r²SCAN+D3(BJ)-ATM predicts that the monoclinic BaI2O6 (010) surface (space group C2/c) (7.9 Å film) has a computed energy band gap of 3.98 eV.
LDA gives rhombohedral Pt6In8Si (space group R-3) a N(E) within ~0.4 eV of EF of 0.268 states/eV per atom.
r2SCAN predicts that the orthorhombic NbFeGe (100) surface (space group Pnma) (12.5 Å film) has a work function φ of 4.94 eV.
r²SCAN+rVV10 gives hexagonal WMoSSe3 (space group P-6m2) a unit-cell parameter a of 3.267 Å and a unit-cell edge length c of 25.95 Å.
SOGGA11 gives a neutral Ag_{Ge} center in tetragonal AgInGeO4 (space group I-4) (28-atom cell) a computed largest energy gap near the Fermi level of 0.734 eV and a computed energy gap between occupied and unoccupied states of 0.000 eV.
HSE06 gives a (110) film of Rb2MnCu2Te4 (about 8 Å thick (on the ordered crystal's own axes), with S for the outermost Te) a computed energy band gap of 0.00 eV.
PBEsol gives the rhombohedral Ba2NiZn (11-20) surface (space group R3m) (4.3 Å film) a specific surface energy of 0.48 J/m^2.
r2SCAN predicts that TaVFe2P2 (space group Pmn21) has a mass density of 9.455 g/cm³, an average nearest-neighbour interatomic distance of 2.307 Å, a unit-cell parameter a of 3.520 Å, a cell length b of 5.990 Å, a unit-cell edge length c of 6.756 Å and an average nearest-neighbor distance around V (CN = 15) of 2.750 Å.
HSEsol predicts that rhombohedral In5Sn (space group R32) has a N(E) within ~0.2 eV of EF of 0.441 states/eV per atom.
HSE06 predicts that the orthorhombic LaNiAu2 (010) surface (space group Cmcm) (14.6 Å film) (remark: doubtful: it includes the strain energy of another functional's geometry) has a specific surface energy of 1.08 J/m^2.
r²SCAN+D3(BJ)+SOC predicts that the orthorhombic HfGe (110) surface (space group Cmcm) (10.4 Å film) (remark: doubtful: it includes the strain energy of another functional's geometry) has a specific surface energy of 2.51 J/m^2.
vdW-DF3-opt2 predicts that a W_{Nb} center (14-fold site) in tetragonal Nb8V (space group I4/mmm) (12.5% W) has a N(E) within ~0.4 eV of EF of 1.302 states/eV per atom.